We ran harmonic transition-state theory on r2SCAN+rVV10//rev-vdW-DF2 on NH3* → NH2* + H* on acac-precovered Ru(10-15) (1.8 acac/nm²) (1.69 nm² cell, acac: acetylacetonate) (remark: the same calculation in rev-vdW-DF2 missed its lab check on clean surfaces' barriers; any barrier to entering the layer is left out) and found that its log10 of the unblocked reaction probability per gas-surface encounter at 300 °C (no blocking by the layer) is 0.0.